Mg diffusion along the Σ17 (410)[001] symmetric tilt grain boundary in fcc Cu
functional: DFT (r2SCAN)
remark: this method missed its lab check; may depend on the cell's width
Mg interstitial/interstitialcy migration energy, [001] direction: 1.10 eV
Mg interstitial/interstitialcy migration energy, [1-40] direction: 2.09 eV